DFT results

* Mg2Nb2O7 (C2/m), (010) face, 4.4 Å thin film: r2SCAN γ_surf 0.8 J/m2
* MnAuZn2 (I-4m2), (100) face, 4.0 Å thin film: vdW-DF2 (remark: doubtful: it includes the strain energy of another functional's geometry) γ_surf 1.0 J/m2
* MoNi4 (I4/m), (101) surface, 6.0 Å film: HISS+SOC (remark: doubtful: it includes the strain energy of another functional's geometry) γ_surf 3.0 J/m2
* CuGa2AsSe2 (Cmc21), (010) face, 3.4 Å thin film: HSE06 γ_surf 0.2 J/m2